Simulation summary

formula & symmetry & case & theory & remark & result \\
\hline
Ge5C3 & P-43m, #215 & - & BLYP & - & lowest ω_opt(Γ) (< 0 if imaginary) 147.3 1/cm \\
AlCuAgPt & F-43m, #216 & - & SevenNet-0 (machine-learned potential) & - & lowest ω_opt(Γ) (< 0 if imaginary) 106.1 1/cm \\
rock-salt LiCl & Fm-3m, #225 & -2% biaxial strain in the (001) plane & r²SCAN & doubtful & lowest ω_opt(Γ) (< 0 if imaginary) -151.1 1/cm \\
TiRu2IrO8 & Cmm2 & - & PET-OMat-S (machine-learned potential) & - & lowest ω_opt(Γ) (< 0 if imaginary) 109.4 1/cm \\
CoCl2 & - & 2D sheet, +3.6% biaxial strain in its plane & PET-OMat-S (machine-learned potential) & - & lowest ω_opt(Γ) (< 0 if imaginary) 141.3 1/cm \\
In4Cu7Ni & P-3m1, #164 & - & PET-OMat-S (machine-learned potential) & - & lowest ω_opt(Γ) (< 0 if imaginary) 25.13 1/cm \\
MoWS4 & - & 2D sheet, +3% uniaxial strain in its plane, at right angles to a shortest lattice vector & LDA & - & lowest ω_opt(Γ) (< 0 if imaginary) 138.9 1/cm \\
Ir3CoZr4Sb4 & P-43m, #215 & - & PBEsol & - & lowest ω_opt(Γ) (< 0 if imaginary) 101.7 1/cm; refractive index difference ne − no 0.000 \\
VMo3C2 & Pc & - & PET-OMAD-S (machine-learned potential) & - & lowest ω_opt(Γ) (< 0 if imaginary) 141.5 1/cm \\
MoW2Se9 & Cmmm & - & PET-MAD-S 1.6 (machine-learned potential) & - & lowest ω_opt(Γ) (< 0 if imaginary) -76.57 1/cm \\
alpha-SnO & P4/nmm, #129 & +2.4% biaxial strain in the (001) plane & PBE+D3(BJ) & - & lowest ω_opt(Γ) (< 0 if imaginary) 104.0 1/cm \\
Ga5InN6 & P3m1 & - & PBE & - & lowest ω_opt(Γ) (< 0 if imaginary) 61.31 1/cm \\
AlInSb2 & P-4m2, #115 & +1.6% uniaxial strain along [001] & PBE & - & lowest ω_opt(Γ) (< 0 if imaginary) 52.53 1/cm \\
NbTaP2 & Pmm2, #25 & - & PET-OMat-S (machine-learned potential) & - & lowest ω_opt(Γ) (< 0 if imaginary) 81.06 1/cm \\
Ba2AgSb & Fm-3m & +1.12% shear strain between [110] and [001] & PET-OMat-S (machine-learned potential) & - & lowest ω_opt(Γ) (< 0 if imaginary) 53.32 1/cm \\
TiCu & P-6m2 & -2.4% biaxial strain in the (0001) plane & PBEsol & - & lowest ω_opt(Γ) (< 0 if imaginary) 120.4 1/cm \\